Computed values

We ran TASK on an O vacancy with 2 La in place of 2 Hf beside it near the interface of orthorhombic HfO2(100) on amorphous SiO2 (within orthorhombic-phase HfO2 at a distance of 0.3 Å from interface 1) (remark: one site in one model; shallow levels aren't counted) and found that its preferred charge state with E_F at the top of the valence band of orthorhombic HfO2 is 2 e and its favoured charge state with the Fermi level at the conduction band edge of orthorhombic HfO2 is -2 e.